The initial uptake of tetrakis(ethylmethylamido)hafnium with no inhibitor on bare Cu(111) surface relative to amorphous Al2O3 with 7.2 OH nm⁻² (under 10 Pa of precursor) was studied in transition-state theory on r2SCAN+rVV10 (no better than guessing on published processes) (remark: this method missed its lab check on sticking probabilities; first steps on ideal surfaces, not a film's selectivity; one patch of a glass that a learned potential made; the slab has a lower form; this approach missed its lab check on selectivity; uptake on Al2O3 may be too high; uptake on Cu(111) may be too high), where its log10 of the uptake rate on Cu(111) over that on Al2O3 (150 °C) equals 0.0, its log10 of the uptake rate on Cu(111) over that on Al2O3 (250 °C) equals 0.0 and its log10 of the uptake rate on Cu(111) over that on Al2O3 (350 °C) equals 0.0.